Calculated properties

crystal; symmetry; theory; interband ε2 (0.5 eV); interband ε2 (0.75 eV); interband ε2 (1 eV); interband ε2 (1.25 eV); interband ε2 (1.5 eV); interband ε2 (2 eV)
BaSr₂Mg₂Ga₂; R3̄m; r2SCAN; 19; 24; 24; 26; 22; 15